First-principles data

With HSEsol, we obtain for tetragonal Cs$_{5}$Te$_{3}$ in I4/m a static dielectric constant of 9.3. With DFT-r2SCAN, we obtain for monoclinic V$_{4}$SnO$_{12}$ in C2 a static dielectric constant of 8.3. With DFT-HSE06, we obtain for LiSbO3 in Pnna a static dielectric constant of 12.9. With r2SCANh, we obtain for rhombohedral LaKO$_{2}$ in R$\bar{3}$m a static dielectric constant of 17.5. Calculations on Sc2Ti2O7 in C2/m with PBE0 yield a static dielectric constant of 14.7. With HSEsol, we obtain for orthorhombic PbCa$_{3}$Se$_{4}$ in Pmmm a static dielectric constant of 19.0. With r2SCANh, we obtain for orthorhombic TiIn$_{2}$O$_{5}$ in Pnma a static dielectric constant of 21.9. Calculations on monoclinic GaCuTeSe in Cc with r2SCANh yield a static dielectric constant of 11.3. Calculations on fluorite CaF$_{2}$ with r2SCAN+rVV10 yield a static dielectric constant of 6.9. As measured, it has a static permittivity of 6.81 (cubic, single crystal, 300 K).